Calculated properties

When CsCu2NbS2Se2 (space group P-4, no. 81) is calculated with HSE06, the calculated Eg is 2.7 eV.